First-principles data

## Gd2Te3 in Pnma, (001) surface, 11.6 Å film
DFT (PBEsol) results
E_surf: 0.77 J m⁻²

## La6Co2N in C2/m, (110) surface, 14.9 Å film
BEEF-vdW results
remark: doubtful: it includes the strain energy of another functional's geometry
E_surf: 0.68 J m⁻²

## Ca2ZnNAs (010) in #11, 3.8-Å-thick slab
r2SCAN meta-GGA results
E_surf: 0.94 J m⁻²

## MgYPt2 (110) in #225, 9.4-Å-thick slab
HSE06 hybrid DFT results
remark: doubtful: it includes the strain energy of another functional's geometry
E_surf: 1.03 J m⁻²

## CaMgGe in Pnma, (100) surface, 7.4 Å film
optB86b-vdW results
remark: doubtful: it includes the strain energy of another functional's geometry
E_surf: 0.98 J m⁻²

## TlFeS2 (100) in #12, 15.1-Å-thick slab
r2SCAN meta-GGA results
remark: not the ground state; doubtful
E_surf: 0.24 J m⁻²

## Ti3B4 (100) in #71, 7.6-Å-thick slab
MS-PBEl results
remark: doubtful: it includes the strain energy of another functional's geometry
E_surf: 3.55 J m⁻²

## RbGdTe4 (100) in #125, 13.5-Å-thick slab
r2SCAN meta-GGA results
remark: doubtful: it includes the strain energy of another functional's geometry
E_surf: 0.36 J m⁻²

## Sn2NiF6 (10-10) in #147, 20.3-Å-thick slab
HSE06 hybrid DFT results
E_surf: -0.09 J m⁻²

## YbZnSn (10-10) in #186, 8.0-Å-thick slab
r2SCAN meta-GGA results
remark: doubtful
E_surf: 1.27 J m⁻²

## Ag3AuS2 (010) in #72, 12.7-Å-thick slab
HSE06 hybrid DFT results
E_surf: 0.15 J m⁻²

## CaMg5P4 (11-20) in #164, 6.3-Å-thick slab
BEEF-vdW results
E_surf: 0.99 J m⁻²

## Tl2RuCl2Br4 (110) in #12, 11.3-Å-thick slab
PET-OMat-S (machine-learned potential) results
E_surf: 0.02 J m⁻²

## VB3 (001) in #12, 5.5-Å-thick slab
r2SCAN meta-GGA results
E_surf: 2.72 J m⁻²

## BaMgO2 (010) in #62, 8.7-Å-thick slab
MS0 results
remark: doubtful: it includes the strain energy of another functional's geometry
E_surf: 1.16 J m⁻²

## NiCu2Al (100) in #139, 5.3-Å-thick slab
PET-OMAD-S (machine-learned potential) results
E_surf: 2.05 J m⁻²

## Fr2MoOCl5 (100) in #107, 10.9-Å-thick slab
HSE06 hybrid DFT results
E_surf: 0.08 J m⁻²

## Cd4HgS4Te (010) in #8, 4.2-Å-thick slab
DFT-LDA results
remark: doubtful: it includes the strain energy of another functional's geometry
E_surf: 0.41 J m⁻²

## Sr2As (100) in #139, 11.9-Å-thick slab
PET-OMat-S (machine-learned potential) results
E_surf: 0.33 J m⁻²

## InGaNAs (11-20) in #160, 5.6-Å-thick slab
DFT-LDA results
remark: doubtful: it includes the strain energy of another functional's geometry
E_surf: 0.63 J m⁻²

## Ba4Sr4Ca5 in I4/m, (100) surface, 7.4 Å film
r2SCAN meta-GGA results
E_surf: 0.37 J m⁻²

## Zr3C2 (11-20) in #166, 9.9-Å-thick slab
HSE06 hybrid DFT results
remark: doubtful: it includes the strain energy of another functional's geometry
E_surf: 2.72 J m⁻²

## TiVMoPt (110) in #216, 4.3-Å-thick slab
MS0 results
remark: doubtful: it includes the strain energy of another functional's geometry
E_surf: 2.46 J m⁻²

## PtSi2 (001) in #58, 12.5-Å-thick slab
r2SCAN meta-GGA results
E_surf: 1.40 J m⁻²

## HfZrRuRh (110) in #216, 4.6-Å-thick slab
DFT (PBEsol) results
E_surf: 1.88 J m⁻²

## InPS2Se2 (100) in #5, 8.8-Å-thick slab
DFT (PBEsol) results
E_surf: 0.30 J m⁻²

## Ir2Al8Ge (010) in #12, 21.4-Å-thick slab
DFT (PBEsol) results
E_surf: 1.44 J m⁻²

## TaNiGa (11-20) in #187, 4.1-Å-thick slab
optPBE-vdW results
remark: doubtful: it includes the strain energy of another functional's geometry
E_surf: 1.83 J m⁻²

## ordered InP0.25As0.75 (010) in #8, 4.3-Å-thick slab
r2SCAN meta-GGA results
E_surf: 0.49 J m⁻²

## CdHgZnTe3 in P3m1, (11-20) surface, 4.5 Å film
r2SCAN meta-GGA results
E_surf: 0.18 J m⁻²

## Ta2NbIn2Se6 (10-11) in #155, 5.1-Å-thick slab
DFT (PBEsol) results
E_surf: 0.89 J m⁻²

## InGaPAs (010) in #25, 6.1-Å-thick slab
PET-OMAD-S (machine-learned potential) results
E_surf: 0.70 J m⁻²